Calculated properties

monoclinic Mg15AlTe16 (space group C2/m)
functional: r²SCAN
shear modulus μ: 12 GPa
Young's modulus (Y): 33 GPa

tetragonal W2Fe2GaSb (space group I-42d)
functional: r²SCAN+rVV10
shear modulus μ: 103 GPa
Young's modulus (Y): 267 GPa

tetragonal KCu6O8 (space group P42/nmc)
functional: r²SCAN
shear modulus μ: 10 GPa
Young's modulus (Y): 25 GPa

trigonal Th2CuGa2Si3 (space group P3m1)
functional: r²SCAN
shear modulus μ: 51 GPa
Young's modulus (Y): 131 GPa